Computed values

PBEsol predicts that hexagonal Sr3GaPO3 (P6_3/mmc) (remark: without LO-TO splitting) has a top zone-centre optical mode of 794 cm⁻¹.